At the r²SCAN+rVV10 level, PbIBr (P3m1, no. 156) shows a hole effective mass m_h* in the (001) plane of 1.3 m0 and a m*_h,∥c of 1.0 m0.